Simulation summary

We ran LDA on Y4NiPd3Si2 (space group Cm) (remark: doubtful: it includes the strain energy of another functional's geometry) and found that its energy of mixing from Y2Ni2Si and Y2Pd2Si in the Immm structure is 3.552 meV/atom.